With HSE06-D3(BJ)//r2SCAN+rVV10, we obtain for the reaction Si-H* + Ni(iPr-amd)2 → Si-Ni(iPr-amd)* + HiPr-amd (ligand exchange on a hydrogen-ended surface; iPr-amd = N,N'-diisopropylacetamidinato) on Si(100)-(2×1)-H with singly H-terminated dimer atoms (surface cell area 1.18 nm²) (remark: not checked against measurements) a binding energy before reaction (negative if bound) of -1.06 eV, an energy of the separated products relative to the separated reactants of -0.12 eV, an energy of reaction from isolated reactants to isolated products, at the best site identified of -0.25 eV, a reaction energy ΔE, separated reactants → adsorbed products (before desorption) of -1.37 eV and an E_des of the gaseous product of 1.26 eV.